First-principles data

[MS-B86bl] Hf3BC3 (P4/mmm): ΔEf = -0.80 eV per atom